Simulation summary

A surface Si atom (bonded to 4 Ni and Si, and to I of the adsorbate; 0.1 Å above the adsorbate-free surface's top heavy atom) beside reacted SiH2I2 (split into SiH2 (on Ni and Si), I (on Ni) and I (on Si)) on bare NiSi(010), in the setting Pnma, whose b is the shortest axis (coverage 0.89 per nm²) was studied in PBEsol ΔSCF on r²SCAN+rVV10 geometries (remark: its lab check passed, but had no case like this; the thin slab distorts; the surface is metastable, as it has a lower form; other products may be lower), where its core-level Si 2p3/2 binding energy (from the Fermi level, calibrated to one measured line) equals 99.85 eV and its core-level Si 2p3/2 binding-energy shift (relative to the substrate's own line) equals 0.09 eV.